With DFT-r2SCAN, we obtain for Cu in Ag a slope of SFE versus solute concentration of 0.536 mJ/m² per at.%, a stacking-fault energy γSF of the unalloyed metal of 18.212 mJ/m² and a volume increase per atom of solute in solid solution of -5.383 Å3.

Calculations on Cs2ZrCl6 (110) with a CuGaTe2 (110) overlayer with r2SCAN+rVV10 with HSE06 band edges yield a band offset VBM(CuGaTe2) − VBM(Cs2ZrCl6) of 3.24 eV and a band offset CBM(CuGaTe2) − CBM(Cs2ZrCl6) of -0.49 eV.